Computed values

Formula; Space group; Method; E_form [eV per atom]
Li2NbAsO6; #148; HSE06; -2.07